First-principles data

rhombohedral Bi₆MoO₁₂ [R-3] / r²SCAN / mean LO phonon frequency ω_LO: 56 meV
monoclinic Sc₂GeTe₄ [C2/m] / r2SCAN+rVV10 and r2SCAN / mean LO phonon frequency ω_LO: 21 meV
rhombohedral NaSr₃NbO₆ [R-3c] / r²SCAN / mean LO phonon frequency ω_LO: 67 meV
CdSbS2Br [C2/m] / r²SCAN / mean LO phonon frequency ω_LO: 23 meV